Calculated properties

## V2AlC MAX phase (space group P63/mmc)
r2SCAN + Boltzmann transport results
remark: this method missed its lab check
electron-phonon resistivity at 295 K along [100]: 13.9 μΩ·cm
electron-phonon resistivity at 295 K along [001]: 60.8 μΩ·cm
phonon-limited electrical resistivity at 295 K, averaged over directions: 18.7 μΩ·cm

## reduced-density amorphous SiO2, one H2 molecule, lowest-energy interstitial site of one cell, centre 3.11 Å from the nearest pristine host atom, shortest contact with the host H···O 2.87 Å
rev-vdW-DF2 on r2SCAN+rVV10 geometries results
remark: not checked against measurements; the glass is a bond-switching model
energy of solution from the gas phase (negative if energetically favourable): -0.13 eV

## system of two uncharged Ca atoms in free space, in the lowest electronic state located
scalar-relativistic r2SCAN results
energy gap between the two lowest electronic configurations found at 3.25 Å: 0.20 eV
energy gap between the two lowest electronic configurations found at 3.5 Å: 0.09 eV
energy gap between the two lowest electronic configurations found at 3.75 Å: 0.34 eV

## aluminum nitride AlN, boron–vacancy complex (B_Al–Va_N), charge -1, atom: Al with 3 N at 1.92 to 2.06 Å and 1 B at 2.30 Å, 1.7 Å from the defect
r2SCAN ΔSCF results
remark: such values missed their lab check, which had only other elements
binding-energy shift of the Al 2p photoemission peak from its position in the defect-free material: -0.88 eV
initial-state contribution to the Al 2p core-level shift relative to the perfect crystal: -0.45 eV
core-hole screening component of the aluminum 2p XPS chemical shift vs. the defect-free crystal: -0.43 eV

## m-HfO2(-111)-supported Pd_3 cluster (bare support), lowest-energy flat-lying configuration
r2SCAN+rVV10 results
d_min(Pd-Pd) in the cluster: 2.64 angstrom
d_min to surface O: 2.17 angstrom
net Bader charge of the cluster: -0.05 e
Σm_Hirshfeld over the cluster atoms (spin only): 1.6 μB
binding energy of the cluster to the surface, relative to the free cluster in the same frozen geometry (positive if bound): 4.54 eV

## aqueous cleavage of the Si-Si bond of Si(OSiH3)(SiH3)(OH)-SiH3 (a cluster model of silicon with oxygen) by HF2⁻, 3 extra explicit H2O, [etchant] = 1 M, associative pathway
ωB97M-V/SMD//B3LYP-D4 results
remark: this method missed its lab check
G_rel of the reactant complex (RC) at 25 °C, with the infinitely separated reactants set to zero: 21.9 kJ mol⁻¹
Gibbs free energy of the first transition state (Si-F bond formation and 2 H transfers) relative to the separated reactants at 25 °C: 36.7 kJ mol⁻¹
ΔG for forming the first intermediate, an adduct, from the separate reactants at 25 °C: 31.7 kJ mol⁻¹
free energy of the second transition state (Si–Si bond breaking) with respect to the isolated reactants at 25 °C: 47.6 kJ mol⁻¹
ΔG(separated reactants → Int2) at 25 °C, with the bond cleaved and a new substituent on the central atom: 37.8 kJ mol⁻¹
relative Gibbs energy of the third transition state (hydrogen transfer, 25 °C, separated reactants = 0): 40.3 kJ mol⁻¹

## the aqueous cleavage of the In-O bond of In(OH)2(H2O)-OSi(OH)3 (a cluster model of a silicate of In) by water, 3 further explicit waters, in pure water, hydrolysis
LC-ωPBE-D3(BJ)/SMD//B3LYP-D4 results
remark: this method missed its lab check; the change with temperature is unreliable; the metal has fewer neighbors than in many solids, so may react far more easily than its film; the metal may hold too few waters; ωB97M-V's barriers on metals are below measured ones; forms with a further bridge, which can be much lower, were left out
log10(k_Eyring/s⁻¹) per bond at 80 °C in pure water: 8.2
log10(k_Eyring/s⁻¹) per bond at 160 °C in pure water: 8.8

## CH2C(N)NH2(a) → CH2C(N)NH(a) + H(a) on NiSi(111)-Ni/Si
harmonic transition-state theory on rev-vdW-DF2 results
remark: this method missed its lab check on barriers; the surface itself rearranges
log10 kf(200 °C) in s⁻¹: 2.4
log10 kf(300 °C) in s⁻¹: 4.2
log10 kf(400 °C) in s⁻¹: 5.4
log₁₀(k_−1/s⁻¹), reverse step, per site with θ = 1 for each reacting adsorbate, T = 300 °C: 0.7